DFT results

Compound & Symmetry & Functional & Remark & Result \\
\hline
WUO$_5$ & P222$_1$, orthorhombic & HSE06 & - & calculated least direct gap 1.08 eV \\
C16H11AgF2N3O2P & P-1 & r²SCAN+rVV10 & - & shear modulus 9.2 GPa; Young's modulus 24.2 GPa; Poisson ratio 0.31; density 1.90 g/cm³; hydrostatic bulk modulus 11.3 GPa; universal anisotropy index 25 \\
spinel MnO$_2$ & - & r²SCAN+U & - & quadrupole coupling size (O) 2.37 MHz; highest NQR line (O) 0.710 MHz \\
Zn$_2$LaCa & Fm$\bar{3}$m, cubic & r2SCAN & metallic, and in good metals electrons carry most of the heat & electronic thermal conductivity by Wiedemann Franz at 300 K 23 W/(m K); bulk over shear modulus 1.66; longitudinal sound speed 4.00 km/s; transverse sound speed 2.31 km/s; mean sound speed 2.56 km/s; Debye temperature 259 K; minimum lattice thermal conductivity 0.55 W/(m K) \\
WCs$_2$O$_4$ & C2/m, monoclinic & HSE06 & - & calculated band gap 6.3 eV \\
RhFeSi & P4/nmm, tetragonal & r2SCAN & - & log moment slope with log volume 0.55; hydrostatic bulk modulus 212 GPa \\
Ce$_2$PI$_2$ & P$\bar{3}$m1, trigonal & HSE06 & - & calculated band gap 0.0 eV \\
ScGeF7 & P21/m & r2SCAN & - & energy of formation -3.3 eV per atom \\
Sm$_2$OS$_2$ & P2$_1$/c, monoclinic & r2SCAN & - & elastic constant (C46) -1.1 GPa \\
Pr$_2$O$_2$Se & P$\bar{3}$m1, trigonal & r2SCAN & - & electrons per atom (filled shells, Pr 5d) 1.4; band centre from the valence band top (filled shells, Pr 5d) -2.86 eV; electrons per atom (filled shells, O 2p) 4.9; band centre from the valence band top (filled shells, O 2p) -2.70 eV; electrons per atom (filled shells, Se 4p) 4.8; band centre from the valence band top (filled shells, Se 4p) -1.40 eV \\
Y2Cu4AlGe3 & P-4m2 & r2SCAN & - & nearest neighbours (Cu–Ge) 2.36 Å; nearest neighbours (Cu–Al) 2.46 Å; nearest neighbours (Y–Ge) 3.04 Å \\
Cu$_2$Sr$_2$O$_5$ & Pbam, orthorhombic & r2SCAN & - & interband ε2 (3 eV) 3.5; interband ε2 (5 eV) 1.4 \\
CrBiNa$_2$Se$_4$ & P2/m, monoclinic & r2SCAN & - & calculated band gap 0.8 eV \\
PuEuBa$_2$O$_6$ & P2$_1$/c, monoclinic & r2SCAN & - & net moment 0.0 μB per atom \\
NiPS4 & P-1 & r²SCAN+rVV10 & - & energy above hull 115 meV/atom; cohesive energy 3.70 eV/atom; density 2.50 g/cm³ \\
AlCuNi$_2$ & P4/mmm, tetragonal & r2SCAN & - & absorption of a small sphere in water (400 to 700 nm) 19 μm²/μm³; absorption of a small sphere in water (700 to 1350 nm) 3.7 μm²/μm³ \\
Ga$_2$PtSc$_8$ & C2/m, monoclinic & r2SCAN & - & absorption of a small sphere in water (400 to 700 nm) 21 μm²/μm³; absorption of a small sphere in water (700 to 1350 nm) 5.2 μm²/μm³ \\
AgYBaSe$_3$ & P2$_1$/m, monoclinic & r²SCAN+rVV10 & - & electron density of states mass 0.61 m_e; effective density of conduction states at 300 K 1.2e+19 per cm³; distance to the next conduction band 0.33 eV; hole mass 0.88 m_e; hole density of states mass 1.3 m_e; effective density of valence states at 300 K 3.6e+19 per cm³ \\
Ba$_2$HF$_{10}$P & P$\bar{1}$, triclinic & r2SCAN & - & electron density of states mass 0.64 m_e; effective density of conduction states at 300 K 1.3e+19 per cm³; distance to the next conduction band 1.49 eV; hole mass 4.5 m_e; hole density of states mass 12 m_e; effective density of valence states at 300 K 1e+21 per cm³ \\
Co$_2$Y$_2$GeSiC & Cm, monoclinic & r2SCAN & - & calculated band gap 0.0 eV \\
PtPd$_4$Ni$_4$ & I4/mmm, tetragonal & r2SCAN & - & energy of formation 0.0 eV per atom \\
Y7Co4InGe12 & P4/m & r2SCAN & - & resistivity times mean free path along worst axis 57.0 ×10⁻¹⁶ Ω m² \\
Li4(O2)9 & P21/c & r2SCAN & - & bulk over shear modulus 2.84; longitudinal sound speed 3.21 km/s; transverse sound speed 1.57 km/s; mean sound speed 1.76 km/s; Debye temperature 217 K; minimum lattice thermal conductivity 0.60 W/(m K) \\
ZrHfC & C2/m, monoclinic & r2SCAN & - & elastic constant (C44) 128 GPa; elastic constant (C55) 91.2 GPa; elastic constant (C66) 26.4 GPa; elastic constant (C15) 25.8 GPa; elastic constant (C25) 9.3 GPa; elastic constant (C35) -69.1 GPa \\